Simulation summary

6R-TaSe<sub>2</sub> (R3m), arsenic incorporated on the tantalum sublattice (site 2 of 2), 1 in 8 | r2SCAN+D3(BJ) | density of states within about 0.4 eV of the Fermi level: 0.331 states/eV per atom
Mo<sub>2</sub>NbHf<sub>3</sub>N<sub>6</sub> (R3) | r2SCAN+D3(BJ) | density of states within about 0.4 eV of the Fermi level: 0.265 states/eV per atom
Y2Ir2O7 (Fd-3m), P substituting for O (next to 2 Ir), 1 in 28 | PBEsol | density of states within about 0.4 eV of the Fermi level: 0.417 states/eV per atom
Sn<sub>3</sub>Si<sub>4</sub> (C2/m), neutral tin vacancy defect (site 3 of 3), 42-atom cell | SCAN | density of states within about 0.4 eV of the Fermi level: 0.142 states/eV per atom